First-principles data

Mg2AgAlSe4 [I-42m, #121], +2.4% biaxial strain parallel to (001)
functional: HISS
calculated band gap: 3.21 eV